Computed values

We ran HSE06@PBE on a neutral missing oxygen atom (site 1 of 4) in CsLiH4SO5 (space group No. 8) (supercell of 24 atoms) and found that its calculated maximum bandgap in the neighbourhood of the Fermi energy is 5.665 eV and its calculated energy gap between occupied and unoccupied states is 5.665 eV.
When the (11-20) surface of cadmium mercury telluride CdHgTe2 (space group No. 156) (9.2 Å slab) is calculated with PET-MAD-S 1.6 (machine-learned potential), the surface formation energy is 0.21 J/m².
We ran DFT (LDA) on a neutral missing molybdenum atom (site 2 of 2) in delta3-molybdenum mononitride (Mo-rich environment, 32 atoms per supercell) (remark: doubtful: it includes the strain energy of another functional's geometry) and found that its formation energy is 2.00 eV.
When the molybdenum silicide MoSi (space group No. 198) is calculated with DFT (LDA), the electronic density of states near the Fermi level (within about 0.4 eV) is 0.645 states/eV per atom.
We ran DFT-PBE on ZrTiN (space group Cmmm) and found that its a is 7.029 Å, its unit-cell parameter b is 7.677 Å and its lattice parameter c is 3.175 Å.
When Cd2SeTe(100) surface (space group No. 31) (6.7 Å slab) is calculated with DFT-r2SCAN, the average nearest-neighbour interatomic distance is 2.657 Å, the film thickness t from the outermost nuclear positions is 5.016 Å and the shortest interatomic distance d_min is 2.580 Å.
We ran DFT-PBEsol on a neutral missing nitrogen atom (site 1 of 5) in TaHf5CN5 (space group No. 156) (36-atom host supercell, chemical potentials taken from the elemental phases) (remark: doubtful) and found that its formation energy is 2.31 eV.
When calcium dichloride (space group No. 164) is calculated with PBE+D3(BJ), the stiffness matrix element C44 is 5.14 GPa and the ν_VRH is 0.268.
We ran RPBE on a neutral P vacancy (next to 6 In) in In2AlP3 (space group P-3m1) (24-atom cell, from the pure elements) (remark: doubtful: it includes the strain energy of another functional's geometry) and found that its formation energy is -0.27 eV.
When tetragonal SrHfO3 (space group I4/mcm) is calculated with DFT (LDA) (remark: doubtful), the directional harmonic mean hole mass ⟨1/mh*⟩⁻¹ is 2.496 m_e.
When a neutral silicon-on-germanium antisite (site 1 of 2) in Ge3SiO8 (space group No. 5) (24-atom host supercell, chemical potentials taken from the elemental phases) is calculated with DFT-PBE, the formation energy is -3.57 eV.
When LiAg (space group I41/amd) is calculated with DFT-PBE, the electronic density of states near the Fermi level (within about 0.4 eV) is 0.306 states/eV per atom, the direction-averaged ωp is 6.654 eV, the ħω_p,ab is 6.081 eV, the Drude ħω_p (c-axis component) is 7.674 eV, the directionally averaged resistivity–mean free path product is 10.80 10⁻¹⁶ Ω m² and the ρλ figure of merit for basal-plane transport is 12.42 10⁻¹⁶ Ω m².
When intermetallic FeCo2Ni3(110) surface (space group No. 99) (5.2 Å slab) is calculated with DFT-PBEsol, the total magnetic moment per atom is 1.42 μB/atom.
We ran PW91 on a neutral missing nitrogen atom (site 2 of 4) in yttrium scandium nitride YSc2N3 (space group No. 10) (24-atom host supercell, chemical potentials taken from the elemental phases) (remark: doubtful: it includes the strain energy of another functional's geometry) and found that its formation energy is 3.69 eV.
When α-wolfram(311) surface (5.8 Å slab) is calculated with DFT-PBE, the surface formation energy is 3.74 J/m². As measured, W (Im-3m) has a mean surface energy of 2.9 J/m² (crystal-vapour).
We ran DFT-PBE on Ta substituting for Mo (next to 6 Mo and 2 W) in WMo4 (space group C2/m) (6.25% Ta) and found that its electronic density of states near the Fermi level (within about 0.4 eV) is 0.557 states/eV per atom.
When cubic barium metastannate (space group No. 221) is calculated with PBE+D3(BJ), the calculated maximum bandgap in the neighbourhood of the Fermi energy is 0.617 eV and the calculated energy gap between occupied and unoccupied states is 0.617 eV. Measurements on it find a band gap of 3.2 eV (perovskite).
We ran RPBE on Ge2Sn3 (space group C2/m) and found that its electronic density of states near the Fermi level (within about 0.4 eV) is 0.174 states/eV per atom.
When a neutral native lithium interstitial in lithium zinc thiophosphate (space group No. 82) (35-atom host supercell, chemical potentials taken from the elemental phases) is calculated with MACE-MPA-0 (machine-learned potential), the formation energy is -1.71 eV.
We ran DFT-PBEsol on a (0001) film of intermetallic Fe3Ni2 (around 8 Å thick, {111} surface in the parent cubic setting, substitutional Mo on the outermost Fe sites) (remark: doubtful) and found that its WF is 3.04 eV.
We ran Stillinger-Weber (force field) on Hg3Zn3Te4Se2 (space group No. 8) and found that its Hill-averaged shear modulus GH is 19.67 GPa, its Young's modulus (Voigt–Reuss–Hill average) is 52.63 GPa, its maximum phonon frequency at Γ (simulation cell) is 297.1 cm-1 and its ΔE_mix vs. P3m1 HgZnSe2 and P3m1 HgZnTe2 is 4.111 meV atom⁻¹.
When NiHg2CdPb2 (space group R-3m) is calculated with MACE-MPA-0 (machine-learned potential), the volume is 25.8 Å³ per atom.
We ran DFT-PBEsol on Ge4SnSiN8 (space group No. 82) (remark: doubtful) and found that its directional harmonic mean hole mass ⟨1/mh*⟩⁻¹ is 1.443 m_e.
When a sheet of dibismuth tritelluride (space group No. 166) (1-layer) is calculated with optB88-vdW, the ionisation energy is 5.60 eV. In the lab, Bi2Te3 (R-3m) shows an ionisation energy of 5.3 eV (photoemission threshold).
When gold (space group No. 225) is calculated with DFT (LDA) (remark: doubtful), the K0 is 194 GPa. In experiments on it, the bulk modulus is 180 GPa (fcc).
When a (11-20) film of intermetallic PtCu (around 10 Å thick, {110} surface in the parent cubic setting, substitutional Ni on the outermost Cu sites) is calculated with DFT-PBE, the average nearest-neighbour interatomic distance is 2.583 Å, the distance between the outermost atomic planes is 8.037 Å and the nearest-neighbour separation between a substitutional atom and the host film is 2.511 Å.
We ran rev-vdW-DF2 on HfSeS (space group No. 8) and found that its volume is 23.3 Å³ per atom.
When a neutral Al vacancy in InAlSb2 (space group P3m1) (36-atom cell, from the pure elements) is calculated with DFT-PBEsol (remark: doubtful), the formation energy is 2.06 eV.
When the scandium hafnium silicide ScHfSi (space group No. 194) is calculated with DFT-PBE (remark: doubtful: it includes the strain energy of another functional's geometry), the E_form is -0.52 eV/atom.
When nickel diantimonide(010) surface (space group No. 58) (6.4 Å slab) is calculated with DFT-PBE, the WF is 4.36 eV.
We ran DFT-r2SCAN on the (100) surface of TiNbO4 (space group Imm2) (3.9 Å film) (remark: doubtful: it includes the strain energy of another functional's geometry) and found that its surface formation energy is 0.55 J/m².
When the platinum bismuth phosphide Pt2Bi3P (space group No. 4) is calculated with PET-OMat-S (machine-learned potential), the volume is 23.8 Å³ per atom.